Formula & Space group & System & Method & Formation enthalpy [eV atom⁻¹] & experimental value \\
\hline
K4PtSe5 & Pmm2 & no spin & r2SCAN+rVV10 & -1.0 & - \\
VO2(M1) & - & no spin & r²SCAN & -2.6 & V2O4 (P21/c): formation enthalpy = -342 kcal/mol (298 K) \\
TlLaSe2 & Pmmn & - & HSEsol & -1.6 & - \\
LiBeBN2 & I-4m2 & - & r2SCAN+rVV10 & -1.0 & - \\